First-principles data

CdHgZnTe₃ (P3m1), Ga substitutional on Hg, under -2.4% of biaxial strain in the (0001) plane (on the ordered crystal's own axes), 1 in 4 | PBEsol | substitution energy E_sub 0.23 eV